Calculated properties

When a neutral N-on-B antisite in CsBC4N4 (I41/a) (40-atom cell, from the pure elements) is calculated with PET-OMat-S+D3(BJ) (machine-learned potential), the formation energy is 2.36 eV. We ran GAM on Cs4KH5 (R-3m, No. 166) (remark: doubtful) and found that its electron effective mass m* is 0.48 m_e.